First-principles data

* Li2HgSiS3Se (No. 8): PBEsol average volume per atom 21 Å3/atom
* Sr2RhFeSi2 (No. 115): SevenNet-l3i5 (machine-learned potential) (remark: without LO-TO splitting) top zone-centre optical mode 343 1/cm